DFT results

According to r²SCAN, MnCo2Rh6 (space group P-31m) has a shear modulus G of 122 GPa and an elastic modulus (E) of 312 GPa.